Simulation summary

| Crystal | Space group | System | Functional | Remark | Calculated smallest valence-to-conduction band gap at the same k-point [eV] | observed |
|---|---|---|---|---|---|---|
| Zn₂Hg₂SeTe₃ | #156 | biaxially strained by -2.4% in the (101̄0) plane, cell otherwise fixed | rSCAN | doubtful: the gap is so narrow that the bands may be crossed or inverted | 0.029 | - |
| magnesium metavanadate | #12 | - | DFT-r2SCAN | doubtful: this method may have relaxed the cell to another structure than the given one | 3.130 | - |
| Al₄BAs₃Sb₂ | #160 | at 2 GPa | PBE0 | - | 0.517 | - |
| 2H-WSe2 | P63/mmc | -3% uniaxial strain along [11-20] | HSEsol | - | 2.101 | unstrained WSe2 (2H, P63/mmc): smallest direct gap 1.78 eV (single crystal, 117 K, A exciton series limit, n = 2 to 5, thickness above 200 nm, exciton absorption series) |